Mo1 Si2 (space group No. 139), P bound to the Mo vacancy, P coordination: 7 Si + 1 Mo
functional: r2SCAN
q_Bader(P): -1.37 e
Bader atomic volume of phosphorus: 17.3 Å^3